Calculated properties

Calculations on the gas-phase dissociative ionization e⁻ + tBuNH2 → NHtBu⁺ (rearranged) + H + 2 e⁻ (parent molecule: tert-butylamine) with r2SCAN-D4//ωB97X-D3(BJ) yield a thermochemical onset at 0 K of 9.07 eV. Calculations on an O atom (neighbours Zn at 1.86 Å (which has 3 O), Ga at 1.87 Å (4 O), Ga at 1.97 Å (4 O); 2.21 Å from the defect) at an O vacancy (charge +2; the missing O was bonded to 1 Ga and 3 Zn; nearest metals Ga at 2.1 Å, Zn at 2.2 Å, Zn at 2.4 Å, Zn at 3.1 Å and Zn at 3.1 Å) in amorphous gallium zinc oxide with an atomic Ga:Zn ratio of 1:2 with HSE06 ΔSCF on r2SCAN geometries (remark: not checked against measurements; a learned potential made the glass; without the cell's charged background, about 0.2 eV higher per unit of positive charge) yield a ΔE_B(O 1s) with respect to the pristine-film O average of 0.67 eV. With transition-state theory on rev-vdW-DF2//r2SCAN+rVV10, we obtain for MoCl5 adsorbed on a full inhibitor layer of butyl(dimethylamino)dimethylsilane (bound by SiMe2(nBu)(NMe2) + H* → SiC6H15* + C2H7N; 2.1 per nm²), less one molecule per cell, on amorphous SiO₂ with 4.1 OH per 100 Å² of surface (simulation cell cross-section 1.45 nm²) (remark: not checked against measurements; one patch of a glass that a learned potential made; the slab has a lower form; with estimated vibrations) an activation energy of non-dissociative desorption at 400 °C (Arrhenius) of 0.48 eV, a log10 of the molecular desorption rate constant in s⁻¹ at 250 °C of 11.9 and a log10 of the molecular desorption rate constant in s⁻¹ at 400 °C of 13.0. With harmonic transition-state theory on optB88-vdW//rev-vdW-DF2, we obtain for the surface reaction cyclo[C(CH₂CH₃)(O)CHCHCHCHCH](a) → CH₃CH₂C(O)CHCHCHCHCH(a) on the Mo(110) facet (remark: the same calculation in rev-vdW-DF2 missed its lab check on barriers) a log10 of the forward rate constant in s⁻¹ at 200 °C of 8.2, a log10 of the forward rate constant in s⁻¹ at 300 °C of 9.1, a log10 of the forward rate constant in s⁻¹ at 400 °C of 9.7 and a decadic logarithm of the backward rate coefficient in s⁻¹ at 300 °C of 4.3. Calculations on a Co-on-Al substitution in w-aluminum nitride (charge state 0, 4 unpaired spins, defect concentration 1e20 cm⁻³, isotropic average) with r2SCAN + T-matrix and Boltzmann transport (remark: this method missed its lab check; leaves out scattering by the defect's spin or reorientation) yield a κ_lat(200 K) of 272 W/m-K, a κ_lat(400 K) of 132 W/m-K and a κ_lat(600 K) of 90.2 W/m-K. With r2SCAN+rVV10, we obtain for Hf₀.₅Zr₀.₅O₂ in the tetragonal P42/nmc structure with Yb replacing 12.5% of the cations, charge-balanced by vacancies on 3.12% of the O sites (zero external stress, random alloy modelled by one Hf₁₄Zr₁₄Yb₄O₆₂ SQS) (remark: this method missed its lab check; the tetragonal cell is distorted, and is tetragonal only on average) an orientationally averaged static dielectric constant, clamped cell of 31.8, a smallest eigenvalue of the static ε_r tensor at zero strain change of 22.7, a middle principal static relative permittivity at fixed strain of 35.2 and a highest principal static k value at fixed strain of 37.6. With r2SCAN molecular dynamics, we obtain for the Si primary knock-on atom (PKA) in cubic silicon (Si) (#227) (individual trajectory, 144-atom cell, T = 0 K, struck atom bound to 4 Si atoms and given 11.9 eV of kinetic energy, directed about 3° from [311] and 32° from the direction of a bonding partner, Si atom 2.0 Å forward along the recoil axis at a lateral offset of 1.2 Å) an E_kin of the PKA at 3.76 fs of 11.02 eV, an E_kin of the PKA at 5.05 fs of 10.30 eV, an E_kin of the PKA at 7.79 fs of 8.20 eV, an E_kin of the PKA at 10.92 fs of 5.68 eV, an E_kin of the PKA at 16.87 fs of 3.49 eV and an E_kin of the PKA at 25.93 fs of 2.01 eV. Calculations on SrHfO₃ perovskite (film orientation: (001), biaxial strain: -1%, SG: P21/m, axes: pseudocubic, a ≤ b) with PBEsol on r2SCAN+rVV10 geometries (remark: not checked against measurements) yield a mean Z*_aa(Sr) of 2.51 e, an average Born dynamical charge of Sr along b of 2.46 e, an average c-axis Born charge of strontium of 2.56 e, a mean Z*_aa(Hf) of 5.74 e, an average Born dynamical charge of Hf along b of 5.75 e and an average c-axis Born charge of hafnium of 5.66 e. With scalar-relativistic MP2, we obtain for a two-atom system of uncharged In and Hf in free space (b = 0 trajectory on the lowest electronic state found, as a function of relative translational energy) (remark: not checked against measurements; lacks spin-orbit coupling, which matters here; less sure, as one determinant describes the pair poorly) a classical turning point at 1 eV of 2.186 angstrom, a classical turning point at 3 eV of 2.052 angstrom and a classical turning point at 10 eV of 1.801 angstrom. Calculations on Ni4B3 (C2/c) (r2SCAN structure, axes b < a < c) with r2SCAN yield a Fermi velocity averaged over the Fermi surface of 3.02 ×10⁵ m/s. Calculations on an O atom (neighbours In at 2.07 Å (which has 6 O), In at 2.10 Å (5 O), In at 2.12 Å (5 O); 2.43 Å from the defect) at an O vacancy (charge +2; the missing O was bonded to 2 In, 1 Ga and 1 Zn; nearest metals Zn at 2.2 Å, In at 2.5 Å, In at 2.6 Å, Ga at 3.0 Å and Ga at 3.3 Å) in InGaZnO₄ (amorphous, low density, 5.53 g/cm³) with LAK with a full core hole on r2SCAN geometries (remark: such values missed their lab check; a learned potential made the glass; includes a lasting rearrangement of the glass) yield an O K-edge XAS onset shift vs. the same atom in the defect-free structure of -0.68 eV and a centre-of-gravity shift of the O K-edge absorption spectrum with respect to the same atom in the defect-free cell of -0.30 eV. With scalar-relativistic PBE0, we obtain for a two-atom system of uncharged Na and Ba in free space (lowest-energy electronic solution found, vs. two non-interacting atoms) (remark: not checked against measurements) a two-body interaction energy at 0.2 Å separation of 10675.4 eV, a two-body interaction energy at 0.25 Å separation of 6580.8 eV, a two-body interaction energy at 0.3 Å separation of 4375.8 eV, a two-body interaction energy at 0.35 Å separation of 3034.6 eV, a two-body interaction energy at 0.4 Å separation of 2142.5 eV and a two-body interaction energy at 0.45 Å separation of 1549.5 eV. With r2SCAN, we obtain for a Zn atom (bonded to 5 O at 1.96 to 2.25 Å) in amorphous indium zinc oxide with an atomic In:Zn ratio of 1:1 (defect-free quenched configuration #3) (remark: such values missed their lab check; a learned potential made the glass) a ⁶⁷Zn quadrupolar coupling constant C_Q of -17.1 MHz and an EFG asymmetry parameter η of 0.68. With scalar-relativistic r2SCAN, we obtain for a two-atom system of uncharged Zr and In in free space (lowest electronic state found, positive when In carries the partial positive charge) a dipole at 0.7 Å internuclear separation of -5.06 D, a dipole at 0.8 Å internuclear separation of -4.82 D, a dipole at 0.9 Å internuclear separation of -5.26 D, a dipole at 1 Å internuclear separation of -5.82 D, a dipole at 1.1 Å internuclear separation of -6.25 D and a dipole at 1.2 Å internuclear separation of -1.19 D. With r2SCAN+rVV10, we obtain for an inhibitor layer of aniline (bound by aniline + OH* → C6H6N* + H2O) on hydroxylated wz-ZnO(0001) slab with a bridging OH surface density of 5.6 nm⁻² (lateral cell area 1.44 nm², 0.7 molecules per square nanometre) an A_vdW/A_surface, with A_vdW the area covered by the molecules' van der Waals spheres of 0.22, a diameter of the largest pinhole in the layer of 8.3 angstrom and a mean thickness of the molecular layer, from the surface to each molecule's top atom of 4.0 angstrom. Calculations on the reaction RuO4 → RuO4* (between the inhibitors) at a full inhibitor layer of butanethiol (bound by BuSH → C4H9S* + ½ H2; 5.7 per nm²) on clean Ru(0001) surface (in-plane cell area 1.57 nm², pressure of the gas 10 Pa) with transition-state theory on optB88-vdW//r2SCAN+rVV10 (remark: not checked against measurements; each molecule is taken to wait as the bound ion; from a constrained structure, not a true saddle; the adsorbed precursor is ionized, so this holds only at about one per cell; the inhibitors move aside, over an unknown barrier; the top may be a constrained point on the way into the layer; with estimated vibrations) yield a log10 of the first-order rate constant for reaction of the adsorbed species, in s⁻¹, at 250 °C of -1.3.